Calculated properties

tetragonal YFeO3 (space group P4mm, No. 99) / BEEF-vdW (remark: not the ground state; doubtful: it includes the strain energy of another functional's geometry) / energy relative to the R-3c phase 96.19 meV per atom
tetragonal Ba2FeTaO6 (space group P4/mmm, No. 123), +0.8% biaxial strain in the (001) plane / HSE12s (remark: not the ground state) / maximum site-projected spin moment 4.346 μB
hexagonal TiMnAs (space group P-62m, No. 189), spins 120° order / LDA / maximum site-projected spin moment 0.953 μB / relative total energy (ferromagnetic start = 0) -22.45 meV per Mn atom
C6F8O4 (space group P-1) / TPSSh / calculated band-gap energy 3.94 eV